{"formula": "CoPt4Ni intermetallic", "sg": "P4/mmm, tetragonal", "xc": "DFT-PBEsol", "elastic constant C13 [GPa]": 207.7, "elastic constant C33 [GPa]": 345.0, "elastic constant C44 [GPa]": 127.8, "largest spin moment on one atom [μB]": 1.997, "Poisson's ratio (Hill average)": 0.319, "longitudinal speed of sound in a polycrystal [km/s]": 4.737}
{"formula": "MgLaGa2Al intermetallic", "sg": "I-4m2, tetragonal", "case": "(100) surface, 10.8 Å slab", "xc": "hybrid DFT (HSE06)", "work function [eV]": 3.91}
{"formula": "AgBSe2", "case": "two-dimensional (2D) nanosheet", "xc": "HSE12", "electron affinity [eV]": 3.78}
{"formula": "MnFe4", "sg": "Fmmm", "case": "(001) surface, 9.9 Å film", "xc": "DFT (r2SCAN)", "surface energy [J/m²]": 2.73}
{"formula": "PdCr2Te4", "sg": "I41/amd", "case": "neutral Te-on-Cr antisite, 28-atom cell", "xc": "HSE03", "net spin moment of the cell [μB]": 19.5, "largest spin moment on one atom [μB]": 3.347}
{"formula": "pyrite-type SiN2", "case": "Ru substitutional on Si, site fraction 1/16", "xc": "DFT (r2SCAN)", "substitution energy [eV]": 5.33}
{"formula": "Ti5CN4", "sg": "I4/mmm, tetragonal", "case": "neutral C monovacancy, supercell size: 50 atoms, reference: pure elements", "xc": "DFT-PBEsol", "formation energy [eV]": 0.81}
{"formula": "strontium nickel silicide SrNiSi2", "sg": "R3m, rhombohedral", "case": "(11-20) surface, 3.9 Å slab", "xc": "DFT (r2SCAN)", "surface energy [J/m²]": 1.02}